Calculated properties

Within r2SCAN, Sc3GaS6 (R3) is found to have a theoretical direct gap E$_g$^dir of 1.98 eV.
Within r2SCAN, a (203)-oriented Y$_4$Co$_3$Ga$_{16}$ surface (P4/mmm) (treated as non-magnetic) is found to have a surface energy of 1.37 J/m2.
a (112)-oriented Ca$_2$ScO$_3$ surface (Immm) was studied in r2SCAN+rVV10, where its surface energy equals 1.05 J/m2.
Within r2SCAN, for the best-conducting or the mean polarisation, Pd3Bi2S2 (I213) (remark: above a zero of ε1 at 0.67 eV that is too damped to count) is found to have an energy of the lowest-lying plasmon mode for the most conducting or the mean polarization of 18.43 eV.